## aqueous-phase oxidation of Ge(SiH$_{3}$)(OH)$_{2}$-SiH$_{3}$ (a model cluster for SiGe) with Cl$_{2}$ at the Ge-Si bond, 3 additional explicit water molecules, 1 M etchant, single-step oxidation
PBE0-D3(BJ)/SMD//B3LYP-D4 results
remark: this method missed its lab check; ωB97M-V's barriers for Ge and SiGe are far above those from measured etch rates
Gibbs free energy of activation ΔG‡ at 25 °C for the greatest climb from the reactants or any previously reached minimum: 55.4 kJ/mol
log10 of the Eyring rate constant per bond (s⁻¹) at 25 °C and 1 M etchant: 3.1

## otherwise clean Si(001)-2×1, reaction GaCl2* → GaCl* + Cl* (decomposition of an adsorbed fragment; the group's Cl moves to a surface Si atom that is three or more bonds from its site, and its Ga atom bonds to a surface Si atom that is two bonds from its site) at the two atoms of one dimer (Si-GaCl2 and Si-Cl), 2.36 nm² cell
HSE06-D3(BJ)//r2SCAN+rVV10 results
remark: not checked against measurements; a state with two lone dangling bonds may have a lower, spin-polarized form; the reference surface isn't in its lowest form
reaction energy (ΔE$_{rxn}$): -0.70 eV

## amorphous Si3N4 with 4.3 F and 4.3 NH per nm², etch step (*N)2SiF2 + HF(g) + NH3(g) → (*N)SiF3 + *NH + NH3(g) (HF breaking the Si-N back bond, with NH3 as the proton's relay; once the site has reacted with 1 HF), at the Si that starts bonded to F at 1.58, F at 1.58, N at 1.72 and N at 1.74 Å, whose 1.72 Å bond breaks, 1.16 nm² cell
RPBE//r2SCAN+rVV10 results
remark: not checked against measurements; one patch of a glass that a learned potential made; one site of one small amorphous model; the surface is metastable, as it has a lower form
reaction energy ΔE at the most favourable site found (isolated reactants to isolated products): -1.26 eV

## gaseous SeHPh, name: hydrido(phenyl)selenium
ωB97M-V//ωB97X-D3(BJ) results
energy change of the cation on relaxation from the neutral geometry: -0.10 eV

## the reaction Ru(MeCp)* → Ru* + (MeCp)* on Ru(0001)
rev-vdW-DF2 results
remark: this method missed its lab check; DFT didn't follow the whole path
forward activation barrier from the adsorbed reactant: 0.76 eV

## dissociative ionization of gaseous MoSCl$_{2}$ into MoCl$_{2}$ + S⁺ + 2 e⁻ by electron impact
CCSD(T)//ωB97X-D3(BJ) results
remark: not checked against measurements; some of this molecule's thresholds have a large triples correction
thermochemical threshold at 0 K: 14.93 eV

## α-gallium nitride, hydrogen interstitial defect complexed with a hydrogen interstitial defect, ground-state structure at each charge state q
DD-r2SCAN results
remark: the pair may not be bound; not checked against measurements
relaxation volume of the defect with charge +2, electron chemical potential at the VBM: 11.9 Å³
relaxation volume of the defect with charge +2, electron chemical potential at the CBM: 24.0 Å³
strain derivative of the defect formation energy, dE_f/dε, for biaxial tension in the (001) plane, q = +2, E$_{F}$ at the VBM: -254 meV/%
strain derivative of the defect formation energy for uniaxial stress along [100] (tensile strain positive), charge state +2, E$_{F}$ at the VBM, minimum over defect orientations: -102 meV/%
max ∂E$_{form}$/∂ε for [100] uniaxial stress, tension positive, maximum taken over orientations, charge state q = +2, ε$_{F}$ = VBM: -77 meV/%

## dinickel silicide (Ni$_{2}$Si) (Pnma), (100)-oriented surface, outer planes as cut: Ni/Ni/Si/Si at depths of 0.0/0.6/0.9/1.2 Å, axes: 5.0 × 3.7 × 7.0 Å
r2SCAN+rVV10//rev-vdW-DF2 results
remark: not checked against measurements
vacuum work function: 4.89 eV
expt.: Ni2Si (Pnma): work function 4.94 eV

## molybdenum phosphide (MoP) (P$\bar{6}$m2), Al impurity, rich limits from the elemental reference phases or the onset of spontaneous vacancy formation, neglecting secondary compound phases
RPBE on r2SCAN geometries results
remark: not checked against measurements
equilibrium interstitial diffusion activation energy Q in the Mo-rich limit, measured from its lowest-energy site: 5.43 eV
equilibrium interstitial diffusion activation energy Q in the P-rich limit, measured from its lowest-energy site: 4.78 eV

## a-In–Ga–Zn–O with cation ratio In:Ga:Zn = 2:2:1, O atom (bonded to 1 In and 2 Ga at 1.85 to 2.15 Å), pristine structure from quench run 1
HSE06 on r2SCAN geometries results
remark: such values missed their lab check; a learned potential made the glass
nuclear quadrupole coupling constant C_Q of ¹⁷O: 4.58 MHz

## gaseous NI3⁺, doublet, cation of: nitrogen triiodide
ωB97X-D3(BJ) results
harmonic normal-mode frequency no. 1 of 6 counted from the lowest: 110 cm⁻¹
harmonic normal-mode frequency no. 2 of 6 counted from the lowest: 111 cm⁻¹
harmonic normal-mode frequency no. 3 of 6 counted from the lowest: 187 cm⁻¹
harmonic normal-mode frequency no. 4 of 6 counted from the lowest: 223 cm⁻¹
harmonic normal-mode frequency no. 5 of 6 counted from the lowest: 702 cm⁻¹
harmonic normal-mode frequency no. 6 of 6 counted from the lowest: 703 cm⁻¹

## Se adatom on a freestanding 2H-MoTe$_{2}$ monolayer
hybrid DFT (HSE06) results
remark: not checked against measurements
binding energy of the free neutral atom to the sheet (positive if bound): 1.45 eV

## ruthenium aluminide (RuAl) (Pm$\bar{3}$m), APB on (112), fault vector 1/2[11$\bar{1}$], slid laterally off the ideal configuration
RPBE on r2SCAN geometries results
remark: the same calculation in r2SCAN missed its lab check
planar fault energy: 863 mJ/m²

## gallium-doped silicon (Fd-3m) with a substitutional dopant concentration of 7.7×10²⁰ cm⁻³ (1.56 at.%), periodic dopants in the neutral charge state, lattice vectors of the r2SCAN-relaxed undoped host, spin-orbit effects omitted
DFT (r2SCAN) results
remark: the same calculation in HSE06 missed its lab check
hole optical mass: 0.367 mₑ
unscreened plasma frequency: 1.71 eV

## a-InGaZnO$_{4}$ model prepared by cooling at 3 K/ps, O atom (bonded to 2 In and 1 Ga; to 2 In, 1 Ga and 1 Zn without the defect; 3.16 Å from the defect) at an O vacancy holding one H (charge +1; as H on metal; the missing O was bonded to 1 In, 1 Ga and 2 Zn; nearest metals Zn at 1.7 Å, Zn at 1.8 Å, Ga at 2.1 Å, In at 3.0 Å and Zn at 3.2 Å)
DFT (r2SCAN) results
remark: such values missed their lab check; a learned potential made the glass; includes a lasting rearrangement of the glass
nuclear quadrupole coupling constant C_Q of ¹⁷O: 4.65 MHz
quadrupolar asymmetry parameter η$_{Q}$: 0.41

## gas-phase reaction Mo(CH2CHCH2)Cp(CO)2 → MoCp(CO)2 + CH2CHCH2
rev-vdW-DF2//PBE0-D3(BJ) results
remark: not checked against measurements; a ground state's spin is unsure
molar enthalpy of reaction at 298 K: 333.1 kJ/mol